Computed values

Crystal  Space group  Functional  Remark  Formation energy referenced to the Imma phases of CaIrAu and CaIrRu [meV atom⁻¹]
Ca2Ir2RuAu  C2/m  PBEsol  doubtful: the cell and its end members may not have kept one structure  -5.110